According to DFT (r2SCAN), the (110) facet of Ti$_{2}$CO (I4$_{1}$/amd) (6.0 Å film) has an avg. NN distance r$_{NN}$ of 1.997 Å, a slab thickness d between the centres of the outermost atoms of 4.528 Å and a smallest interatomic separation of 1.974 Å.
According to DFT (r2SCAN), the (11-20) facet of VMo$_{3}$Ga$_{2}$C$_{2}$ (vanadium molybdenum gallium carbide) (P3m1) (6.0 Å film) has a surface energy per unit area of 2.5 J m⁻².
At the hybrid DFT (HSE06) level, Pb8Se3TeS4 (Pm) (remark: doubtful: it includes the strain energy of another functional's geometry) shows a mixing energy relative to Pb$_{8}$Se$_{3}$Te$_{5}$ and Pb$_{8}$Se$_{3}$S$_{5}$ in the P2/m structure of 12.56 meV/atom.
According to DFT (r2SCAN), Y$_{2}$Cu$_{2}$P$_{3}$ (yttrium copper phosphide) (P-1) has a DOS within ~0.4 eV of E$_{F}$ of 0.119 states/eV per atom.
According to DFT (LDA), ordered Hf$_{0.5}$Zr$_{0.5}$V$_{2}$ (F-43m) has a DOS within ~0.4 eV of E$_{F}$ of 1.888 states/eV per atom.
According to r2SCAN+rVV10, Mo substituting for W (site 3 of 3) in W5Al2C3 (R-3m) (1 in 20) (remark: doubtful: the cells may differ in a second way, such as a distortion that only some of them made, so their differences needn't come from the stated change) has a DOS within ~0.4 eV of E$_{F}$ of 0.567 states/eV per atom.
At the DFT (r2SCAN) level, Ba substituting for Sr in Sr2CoPdN (P4/mmm) (1 in 12) shows a substitution energy E$_{sub}$ of 0.3 eV.
According to hybrid DFT (HSE06), the point defect $\mathrm{Be_{Mg}}$ in ordered Mg$_{0.2}$Hg$_{0.4}$Zn$_{0.4}$Se (I-4m2) (1 in 5) has a substitution energy E$_{sub}$ of 1.1 eV.
At the EAM (force field) level, intermetallic Ta$_{2}$W$_{3}$Mo$_{2}$ (R-3m) shows a Hill shear modulus of 116.6 GPa, an E$_{VRH}$ of 303.8 GPa, an elastic stiffness constant C$_{11}$ of 416.6 GPa, an elastic stiffness constant C$_{12}$ of 181.5 GPa, an elastic stiffness constant C$_{13}$ of 173.5 GPa and an elastic stiffness constant C$_{33}$ of 419.9 GPa.
At the DFT (r2SCAN) level, the point defect $\mathrm{Co_{Ni}}$ in Zr$_{2}$NiGe$_{2}$ (zirconium nickel germanide) (C2/m) (1 in 6) shows a DOS within ~0.4 eV of E$_{F}$ of 0.487 states/eV per atom.
At the HISS level, the (11-20) surface of Ti2Nb2C3N (R-3m) (7.7 Å film) shows a DOS within ~0.2 eV of E$_{F}$ of 0.232 states/eV per atom.
At the DFT (r2SCAN) level, GaBP$_{2}$ (Cmmm) shows an atomic volume of 17 Å^3/atom.
At the PET-OMAD-S (machine-learned potential) level, the (11-20) surface of VTi3C3N (R3m) (4.5 Å film) shows a surface energy per unit area of 3.7 J m⁻².
According to DFT (r2SCAN), intermetallic Mg$_{3}$Rh$_{2}$Cu (P4/mmm) has a formation energy per atom of -0.4 eV per atom.
At the DFT (LDA) level, neutral vanadium on the Al site (14-fold site) in intermetallic V$_{2}$Al$_{3}$ (C2/m) (30-atom cell) shows a DOS within ~0.4 eV of E$_{F}$ of 0.646 states/eV per atom.
According to DFT (r2SCAN), the point defect $\mathrm{Sc_{Lu}}$ in LuIr$_{3}$B$_{2}$ (lutetium iridium boride) (P6/mmm) (1 in 6) has a DOS within ~0.4 eV of E$_{F}$ of 0.304 states/eV per atom.